DFT results

Crystal & Space group & Case & Method & Remark & Result \\
\hline
Pd4NiCoFe4Mn2 & Pmm2 & - & HSE03 & - & calculated energy gap 0.00 eV \\
Mg6Sn5Bi & Immm & (001) surface, 21.7 Å film & LDA & doubtful: it includes the strain energy of another functional's geometry & specific surface energy 0.59 J/m2 \\
BiSbSeTe2 & R3m & two-dimensional crystal, 2 layers thick & rev-vdW-DF2 & - & electron affinity 4.55 eV \\
InCdRbCl6 & P312 & - & PET-OMAD-S+D3(BJ) (machine-learned potential) & without LO-TO splitting & highest Γ-point phonon frequency 270 cm⁻¹ \\
NiAl2O4 (nickel aluminum oxide) & I41/amd & cobalt substitutional on nickel, 1/4 substitution & PBEsol & - & cell length a 5.708 Å; unit cell dimension c 8.077 Å; average of the 4 shortest interatomic distances from the doping site 1.937 Å; per-atom volume change ΔV/V_0 0.180 % \\
Ru3CoNi2 & Cm & - & MACE-MPA-0 (machine-learned potential) & - & K_0 241 GPa \\
ZrGe & Pnma & (110) surface, 6.8 Å film & r2SCAN & - & density of states within about 0.2 eV of the Fermi energy 0.600 states/eV per atom \\
Ca8As4BrClI2 & P2/m & - & HSE06 & - & calculated energy gap 2.29 eV \\
Al6B2N2AsP5 & P1 & - & r2SCAN & - & enthalpy of formation -0.52 eV/atom \\
Ca3SeC3 & P-6m2 & (11-20) surface, 4.0 Å film & r2SCAN+D3(BJ)-ATM & - & electron affinity 1.85 eV \\
BiAuNa2 & Cmcm & tin substitutional on bismuth, 1/8 substitution & PBEsol & doubtful & total spin moment per cell 0.479 μ_B; maximum spin magnetic moment on a single atom 0.081 μ_B \\
Sr3SiO5 (tristrontium silicate) & I4/mcm & - & HSE06 & - & calculated largest energy gap near the Fermi level 5.557 eV; calculated energy gap between occupied and unoccupied states 5.557 eV \\